Formula & System & Theory & Remark & out-of-plane IR intensity per cell [km/mol] \\
\hline
a-SiO₂ (4.1 OH/nm²) & band of the Si-O stretch of O bonded to Hf and Si (mixed with the Si-O stretch of OH bonded to Si; the lower in wavenumber of 2 such; 4 modes per cell) at the reacting site after the step O-H* + (O)2Hf(C5H5)(NMe2)* → (O)3Hf(C5H5)* + HNMe2 (earlier: HfCp(NMe2)3 binds at O-H and loses NMe2 as HNMe2, then the grafted group loses NMe2 as HNMe2 to another O-H), 1.5 nm² surface cell & PBEsol & not checked against measurements; one small patch, and a learned potential made the glass; the product may have lower forms & 96 \\